At the rev-vdW-DF2 level, atomic Si adsorbed on Co/Si-terminated CoSi2(110) shows a d$_{min}$(Si_ads-Si_surf) of 2.33 Å and a shortest Si–Co bond length between adsorbate and surface of 2.51 Å.